compound	symmetry	functional	result
monoclinic PtInGa4	P2_1/m, no. 11	DFT (r2SCAN)	average volume per atom 18 A^3/atom
cubic Li3SbO3	I-43m, no. 217	DFT (r2SCAN)	shortest Li–O bond length 1.90 Å; shortest Sb–O bond length 1.94 Å
trigonal TlCu(SO4)2	P-3, no. 147	r2SCAN+U	Cu-projected spin moment magnitude from a calculation with spin-orbit coupling 1.02 Bohr magnetons; spin contribution to the total magnetic moment with SOC 2.00 μB per formula unit
monoclinic PtAlSe4	P2/m, no. 10	r2SCAN+rVV10	average Bader volume of Pt 17.6 Å³; average Bader volume of Al 5.5 Å³; average Bader volume of Se 26.9 Å³
tetragonal Sr4SbTe2Br	I4/mmm, no. 139	r2SCAN+rVV10 shifted to the HSE06 gap	ordinary index no at 589 nm (E ⊥ c) 2.77; refractive index at 589 nm for light polarized along c 2.76
Nb2NiSe4	C2/m	hybrid DFT (HSE06)	calculated bandgap 0.0 eV
matteuccite (NaHSO4·H2O)	-	DFT (r2SCAN)	stiffness coefficient c46 -1.6 GPa
cubic NbFe4Rh	F-43m, no. 216	DFT (r2SCAN)	minimum Fe–Fe interatomic distance 2.40 Å; shortest Fe–Rh bond length 2.82 Å; shortest Nb–Fe bond length 2.82 Å